Simulation summary

- F on O's site in amorphous InGaZnO4, at an O site originally bonded to Ga at 1.90 Å, Zn at 2.13 Å, In at 2.18 Å, In at 2.25 Å: r2SCAN (remark: a learned potential made the glass; not checked against measurements; one site in one model; in a larger cell the conduction band may take its electrons) transition level ε(−1/+1) measured down from the CBM -0.74 eV